According to PBEsol, MnRuRhGe [F-43m] (-2% biaxial strain in the (001) plane) has a DOS within ~0.2 eV of E_F of 0.577 states/eV per atom, an average Fermi velocity of 2.338 10⁵ m/s, a spin polarisation in the vicinity of the Fermi level of 93.61 %, a largest local magnetic moment (spin contribution) of 3.294 μB, a magnetocrystalline anisotropy energy (positive for an easy axis) of 0.031 meV atom⁻¹ and a magnetocrystalline anisotropy energy density (positive for an easy axis) of 0.378 MJ/m³.
According to rev-vdW-DF2, tetragonal Mo2P [I4/mcm] has a DOS within ~0.2 eV of E_F of 0.759 states/eV per atom.
At the PBEsol level, trigonal TaNbInB [P-3m1] (on the lattice of TaNbInC) shows a DOS within ~0.2 eV of E_F of 0.227 states/eV per atom, a G_VRH of 111.7 GPa, a VRH-averaged elastic modulus E of 282.2 GPa, an elastic constant C11 of 335.8 GPa, an elastic constant C12 of 136.4 GPa and an elastic constant C13 of 128.9 GPa.
At the WC level, trigonal Ir2Ni [P-3m1] shows a DOS within ~0.2 eV of E_F of 1.309 states/eV per atom and an average Fermi velocity of 3.924 10⁵ m/s.
According to rev-vdW-DF2, orthorhombic NbMoTe4 [Amm2] (-1.6% uniaxial strain along [100]) has a DOS within ~0.2 eV of E_F of 0.661 states/eV per atom, a total energy per atom referenced to zero strain of 2.390 meV atom⁻¹ and an applied uniaxial stress (σ > 0 for tension) of -1.736 GPa.
According to HSE06, tetragonal MgMnSi [P4/nmm] (-1.2% uniaxial strain along [001]) has a DOS within ~0.2 eV of E_F of 0.291 states/eV per atom, a spin polarisation in the vicinity of the Fermi level of 8.79 % and a largest local magnetic moment (spin contribution) of 3.340 μB.
According to r2SCAN, rhombohedral Y3Se2 [R-3m] has a DOS within ~0.2 eV of E_F of 0.837 states/eV per atom.
According to HSE06, hexagonal SrAg3Ga2 [P6/mmm] has a DOS within ~0.2 eV of E_F of 0.374 states/eV per atom.
At the HLE17 level, rhombohedral TiTaCr2C4 [R-3m] (remark: doubtful: a missing or small moment may come from starting with too little spin, or none) shows a DOS within ~0.2 eV of E_F of 0.910 states/eV per atom.
According to vdW-DF2, tetragonal BaPtZnGa2 [I-4m2] has a DOS within ~0.2 eV of E_F of 0.470 states/eV per atom.
According to OFR2, ScIrNiGe2 [I-4m2] has a DOS within ~0.2 eV of E_F of 0.681 states/eV per atom.
At the LDA level, Mo2N [I41/amd] (+2.4% uniaxial strain along [110]) shows a DOS within ~0.2 eV of E_F of 0.705 states/eV per atom.
According to r2SCAN, orthorhombic Al3S4 [Cmmm] has a DOS within ~0.2 eV of E_F of 0.132 states/eV per atom, a G_VRH of 54.08 GPa, a VRH-averaged elastic modulus E of 132.3 GPa, a Poisson's ratio (Voigt–Reuss–Hill average) of 0.224, an isotropic aggregate V_P of 7.325 km/s and a transverse sound velocity v_t of the polycrystalline aggregate of 4.371 km/s.
According to PBEsol, monoclinic Hf2PtNiSi4 [Pm] (-1.5% biaxial strain in the (001) plane) has a DOS within ~0.2 eV of E_F of 0.269 states/eV per atom, a total energy per atom referenced to zero strain of 4.713 meV atom⁻¹ and a mean in-plane normal stress in the tension-positive convention of -3.516 GPa.
According to PBEsol, Sc2TeS [R3m] (-1% biaxial strain in the (10-10) plane) (remark: doubtful: the k-mesh, or the interpolation on it, may be too coarse) has a DOS within ~0.2 eV of E_F of 0.201 states/eV per atom and an average Fermi velocity of 2.892 10⁵ m/s.
According to HSE06, Hg3Ag [Pmm2] (on the lattice of Au3Ag) has a DOS within ~0.2 eV of E_F of 0.223 states/eV per atom.
According to WC, cubic Ta3Ni [Pm-3n] has a DOS within ~0.2 eV of E_F of 0.982 states/eV per atom.
At the MS1 level, trigonal Zr3Pd4In2 [P-3m1] (at 6 GPa) shows a DOS within ~0.2 eV of E_F of 0.497 states/eV per atom.
At the OFR2 level, cubic Sr2ZrTaO6 [Fm-3m] (-1% uniaxial strain along [110]) shows a DOS within ~0.2 eV of E_F of 0.196 states/eV per atom.
At the LDA level, tetragonal Ba2OsP2 [I4/mmm] shows a DOS within ~0.2 eV of E_F of 0.538 states/eV per atom, a spin polarisation in the vicinity of the Fermi level of -25.50 % and a largest local magnetic moment (spin contribution) of 0.265 μB.
According to SCAN, tetragonal Ti2AuAg [I4/mmm] has a DOS within ~0.2 eV of E_F of 1.250 states/eV per atom and an average Fermi velocity of 3.850 10⁵ m/s.
At the optPBE-vdW level, rhombohedral TaCr2C2 [R-3m] shows a DOS within ~0.2 eV of E_F of 0.987 states/eV per atom.
According to r2SCAN, orthorhombic Ru4Co2PdNi [Amm2] has a DOS within ~0.2 eV of E_F of 0.985 states/eV per atom, a spin polarisation in the vicinity of the Fermi level of 8.53 % and a largest local magnetic moment (spin contribution) of 1.851 μB.
At the PBEsol level, monoclinic B4NP2Sb [Pm] shows a DOS within ~0.2 eV of E_F of 0.082 states/eV per atom.